| Crystal | Symmetry | System | Functional | Electron affinity χ [eV] |
|---|---|---|---|---|
| InGaS2Se | Cmc21 | free-standing 2D crystal, 1 layer | r2SCAN+D3(BJ)-ATM | 4.39 |
| Al2WO6 | P-31m | (11-20) surface, 4.8 Å film | DFT-r2SCAN | 4.38 |
| K2Ti2O5 | C2/m | (010) face, 7.5 Å film | r2SCAN+D3(BJ)-ATM | 1.57 |
| LaSF | P-6m2 | (11-20) face, 4.1 Å film | HSE12s | 4.90 |